{"formula": "Ga3InP3Sb", "sg": "Pm", "xc": "MACE-MPA-0 (machine-learned potential)", "lowest ω_opt(Γ) (< 0 if imaginary) [1/cm]": 49.83}